Calculated properties

Within RPBE on rescaled rev-vdW-DF2 geometries, zinc replacing one host atom in the outermost plane of the ruthenium (10-11) surface (remark: the same calculation in rev-vdW-DF2 missed its lab check on pure metals) is found to have an E_f(Zn_Ru) with respect to solid Zn and Ru of -0.85 eV and a segregation energy E_seg with respect to the same type of site at a depth of 4.4 Å (negative if this site is favoured) of -1.31 eV. Ti diffusion along the coincidence interface of Rh(111) with Ti-terminated TiN(111) (matched at 16:13 surface cells, rotated by 13.9°, TiN strained by -0.4% and -0.4%) was studied in DFT-PBEsol (remark: the same calculation in r2SCAN missed its lab check; an idealized interface), where its substitutional titanium energy relative to the most stable titanium state there equals 0.00 eV. The reaction O-H* + O-GeBr3* → (O)2GeBr2* + HBr (later ligand exchange; following O-H* + GeBr4 → O-GeBr3* + HBr; the grafted Ge is bonded to one O of the surface) on a-SiO2 surface with an areal OH density of 4.1 × 10¹⁴ cm⁻² (cell area 1.45 nm²) was studied in RPBE//r2SCAN+rVV10 (remark: not checked against measurements; one patch of a glass that a learned potential made), where its reaction energy to the separated products equals 0.71 eV, its reaction energy to the adsorbed products, before desorption equals 0.68 eV and its desorption energy E_des of the gaseous product equals 0.03 eV. Within r2SCAN with semicore states, an O atom (bonded to 3 Ga at 1.89 to 1.97 Å) in amorphous Ga2O3 (defect-free, quenched sample 6) (remark: such values missed their lab check; a learned potential made the glass) is found to have a ¹⁷O C_Q of 4.68 MHz. The recoil ejection of Ti from the surface of initially bare TiN(100), then modified (added O: 11.2 per nm²) (kick along the outward normal to the Ti atom, which has 1 Ti-N and 4 Ti-O bonds to the surface and lies 0.42 Å below the highest atom, 0.71 nm² cell at 0 K) was studied in r2SCAN molecular dynamics (remark: not checked against measurements; the free atom's calculated spin isn't the real one's), where its estimated residual outward kinetic energy of Ti after escape, for a recoil energy of 23.52 eV equals 1.29 eV and its estimated residual outward kinetic energy of Ti after escape, for a recoil energy of 26.28 eV equals 4.24 eV. Within rev-vdW-DF2, an ordered monolayer of the thiol C11H24OS (R-SH → RS* + H*, R = 11-hydroxyundecyl, H* on a surface anion) on clean AlN(10-10) surface (2.59 × 10¹⁴ molecules/cm², 2 per cell) (remark: this kind of calculation missed its lab check) is found to have a SAM thickness (uncoated surface's top atom to molecules' top atom, H atoms excluded) of 8.9 Å. Within r2SCAN-D4//ωB97X-D3(BJ), gaseous MnOBr2 (name: dibromooxomanganese) (remark: not checked against measurements; this method's vertical and adiabatic electronic energies are in an impossible order, so at least one is poor) is found to have an IE_v of 9.83 eV and an adiabatic ionisation energy to the rearranged cation of 10.11 eV. A Zn atom (bonded to 4 O; 3.73 Å from the defect) at an O vacancy (charge 0; the missing O was bonded to 1 In and 3 Zn; nearest metals Zn at 1.5 Å, Zn at 2.0 Å, Zn at 2.4 Å, In at 2.5 Å and Zn at 3.1 Å) in amorphous indium zinc oxide with an atomic In:Zn ratio of 1:5 was studied in LAK on r2SCAN geometries (remark: such values missed their lab check; a learned potential made the glass), where its ⁶⁷Zn NMR quadrupolar coupling parameter C_Q equals 13.2 MHz.